When ordered Sn0.375Ge0.625Se (P1, #1) is calculated with LDA (remark: doubtful: it includes the strain energy of another functional's geometry), the relative energy vs. the Cm ordering with 75% heteroatomic pairs is 0.872 meV atom⁻¹.
When ordered Ge0.5Si0.5O2 (Cm, #8) (Cm-ordered, unlike-pair fraction 50%) is calculated with MACE-MPA-0 (machine-learned potential), the relative energy vs. the Cm ordering with 75% heteroatomic pairs is -0.447 meV atom⁻¹.